{"formula": "BiPTa₂O₄S₄", "case": "sheet", "xc": "LAK", "remark": "doubtful", "ionization potential (IP) [eV]": 6.57}
{"formula": "GaCuBr₄", "case": "sheet", "xc": "PBEsol", "ionization potential (IP) [eV]": 5.07}
{"formula": "Ge₂SbScSe₅", "case": "sheet, biaxial in-plane strain ε = +2%", "xc": "HSE06", "remark": "doubtful", "ionization potential (IP) [eV]": 5.26}
{"formula": "W₂S₃Se", "case": "sheet", "xc": "PBE0@PBE", "remark": "doubtful", "ionization potential (IP) [eV]": 5.88}
{"formula": "WSeTe", "case": "sheet", "xc": "HSE06", "remark": "doubtful", "ionization potential (IP) [eV]": 4.94}
{"formula": "HSnPSe₃", "case": "sheet", "xc": "LAK", "ionization potential (IP) [eV]": 5.43}
{"formula": "TiSSe", "case": "sheet, same cell size and shape as MoSSe", "xc": "HSE06", "remark": "doubtful: this k-mesh is coarse for a metal", "ionization potential (IP) [eV]": 6.27}
{"formula": "PbO", "case": "sheet, +6% uniaxial strain in its plane, at right angles to a shortest lattice vector", "xc": "HSE06", "ionization potential (IP) [eV]": 5.17}
{"formula": "Bi₃SbTe₆", "case": "sheet", "xc": "SCAN", "ionization potential (IP) [eV]": 5.41}
{"formula": "ZrHfO₃Te", "case": "sheet, uniaxial strain εxx = +2%, x ∥ shortest lattice vector", "xc": "MS2", "ionization potential (IP) [eV]": 5.22}
{"formula": "PbSe", "case": "sheet, +2.4% biaxial strain in its plane", "xc": "HSE06@PBE", "ionization potential (IP) [eV]": 4.90}
{"formula": "GaSe", "case": "sheet", "xc": "vdW-DF-cx", "ionization potential (IP) [eV]": 5.81}
{"formula": "Ge₂NCl", "case": "sheet, biaxial in-plane strain ε = +2%", "xc": "HSE06@PBE", "ionization potential (IP) [eV]": 5.01}
{"formula": "Sb2STe2", "case": "sheet, +1.5% biaxial strain in its plane", "xc": "PBE+D2", "remark": "doubtful", "ionization potential (IP) [eV]": 5.84}
{"formula": "ZrAsBr", "case": "sheet, biaxial in-plane strain ε = +2%", "xc": "PBEsol", "remark": "doubtful", "ionization potential (IP) [eV]": 6.26}
{"formula": "indium sulfide", "case": "sheet", "xc": "HSE06@PBE", "ionization potential (IP) [eV]": 7.45}
{"formula": "molybdenum trisulfide", "case": "sheet, uniaxial Δa/a0 = +1.5% at fixed transverse dimensions, with a the shortest lattice vector", "xc": "HSE06", "remark": "doubtful: the cells may differ in a second way, such as a distortion that only some of them made, so their differences needn't come from the stated change", "ionization potential (IP) [eV]": 7.10}
{"formula": "molybdenum trioxide", "case": "sheet, biaxial in-plane strain ε = -0.75%", "xc": "HSE06", "ionization potential (IP) [eV]": 9.50}
{"formula": "SnSe2", "case": "sheet", "xc": "PBE0@PBE", "ionization potential (IP) [eV]": 6.80}
{"formula": "molybdenum disulfide", "case": "sheet, -1.6% in-plane uniaxial strain perpendicular to the shortest lattice vector", "xc": "PBE", "ionization potential (IP) [eV]": 5.93}
{"formula": "platinum diselenide", "case": "sheet, same cell size and shape as PtS₂", "xc": "LDA", "ionization potential (IP) [eV]": 5.26}
{"formula": "In2SeS", "case": "sheet, +1.2% biaxial strain in its plane", "xc": "PBEsol", "remark": "doubtful", "ionization potential (IP) [eV]": 6.24}
{"formula": "germanium monosulfide", "case": "sheet", "xc": "LDA", "ionization potential (IP) [eV]": 4.74}
{"formula": "GeSb2Se2Te2", "case": "sheet, +0.75% biaxial strain in its plane", "xc": "HSE06@PBE", "remark": "doubtful: the step to a band edge, which was taken from another method's bands, may not hold here", "ionization potential (IP) [eV]": 6.07}
{"formula": "molybdenum ditelluride", "case": "sheet", "xc": "r2SCAN", "ionization potential (IP) [eV]": 5.07}
{"formula": "Sn₃S₄Se₂", "case": "sheet", "xc": "PBEsol", "remark": "doubtful", "ionization potential (IP) [eV]": 6.12}
{"formula": "NbOBrI", "case": "sheet, biaxial in-plane strain ε = +3%", "xc": "PBEsol", "ionization potential (IP) [eV]": 5.18}
{"formula": "SnGeSe₂", "case": "sheet, biaxial in-plane strain ε = +4.8%", "xc": "LAK", "remark": "doubtful", "ionization potential (IP) [eV]": 5.44}
{"formula": "Mo2S3Se", "case": "sheet", "xc": "MS2", "remark": "doubtful", "ionization potential (IP) [eV]": 6.17}
{"formula": "zirconium diselenide", "case": "sheet, +1.5% in-plane uniaxial strain perpendicular to the shortest lattice vector", "xc": "PBE", "ionization potential (IP) [eV]": 5.52}
{"formula": "indium monosulfide", "case": "sheet", "xc": "PBE", "ionization potential (IP) [eV]": 6.36}
{"formula": "cadmium iodide", "case": "sheet", "xc": "WC", "ionization potential (IP) [eV]": 6.42}